First-principles data

A Cl atom (in ClMoO2; bonded to Mo, and to Pd of the surface) of the adsorbed product of the step MoO2Cl2 → MoO2Cl* + Cl* on Pd(111) (clean surface) (coverage 0.95 per nm²) was studied in r2SCAN+rVV10 (remark: the product may have lower forms), where its Cl-Mo bond distance equals 2.32 angstrom, its bond length between adsorbate Cl and surface Pd equals 2.60 angstrom and its vertical distance above the highest heavy atom of the adsorbate-free surface equals 2.6 angstrom.
Within r2SCAN+rVV10, a Cl atom (bonded to Mo) of intact adsorbed MoCl5 on Ru(0001) (clean surface) (coverage 0.99 per nm²) is found to have a Cl-Mo bond distance of 2.34 angstrom and a vertical distance above the highest heavy atom of the adsorbate-free surface of 4.5 angstrom.
A Cl atom (bonded to Mo, and to Si of the surface; one of 2 alike) of intact adsorbed MoOCl4 on bare (010) surface of NiSi (space group Pnma, b < a and b < c) (coverage 0.89 per nm²) was studied in r2SCAN+rVV10 (remark: the thin slab distorts; the surface is metastable, as it has a lower form; at best metastable, as a reacted form is lower), where its Cl-Mo bond distance equals 2.65 angstrom, its bond length between adsorbate Cl and surface Si equals 2.19 angstrom and its vertical distance above the highest heavy atom of the adsorbate-free surface equals 2.1 angstrom.
A Cl atom (bonded to Mo, and to 3 Co of the surface; one of 2 alike) of intact adsorbed MoCl5 on Co(0001) (clean surface) (coverage 1.19 per nm²) was studied in r2SCAN+rVV10 (remark: at best metastable, as a reacted form is lower), where its Cl-Mo bond distance equals 2.52 angstrom, its shortest Cl–Co_surf bond distance equals 2.40 angstrom, its largest Cl(adsorbate)–Co(surface) bond distance equals 2.57 angstrom and its vertical distance above the highest heavy atom of the adsorbate-free surface equals 2.1 angstrom.